LiTaO2 (space group P63/mmc, no. 194), ion: Cu, by: interstitial, directions: 1
functional: a search for hops corrected in HSE06 (with a learned potential, which alone relaxed some or all structures)
lowest barrier to long-range interstitial Cu migration with the HSE06 hybrid functional: 0.1 eV

Sr2NiGe3 (space group Fmmm, no. 69), (012) surface plane, nonmagnetic calculation
functional: r2SCAN
electron work function: 3.44 eV

GaTi4N3 (space group P63/mmc, no. 194), neutral N monovacancy (V(N)), N-rich conditions
functional: r2SCAN
formation energy E_f: 3.43 eV

wurtzite MgTe (space group P63mc)
functional: the study of doping limits (r2SCAN, against HSE06's band edges)
E_C − E_F at the n-type doping limit: -0.06 eV
p-type doping limit relative to the valence band maximum: 0.13 eV